Calculated properties

[HSE06 on r²SCAN geometries] amorphous InGaZnO4, O atom (bonded to 2 Ga and 1 Zn; 3.10 Å from the defect) at interstitial H (charge -1; as a hydroxyl; nearest metals Ga at 2.5 Å, Ga at 2.7 Å, In at 2.8 Å, Ga at 3.2 Å and Zn at 3.2 Å) (remark: such values missed their lab check; a learned potential made the glass; it may ionize in a larger cell; metals trap two of the electrons, and in HSE06 such forms are almost never as stable as charge +1; includes a lasting rearrangement of the glass): quadrupole coupling C_Q of ¹⁷O = 4.84 MHz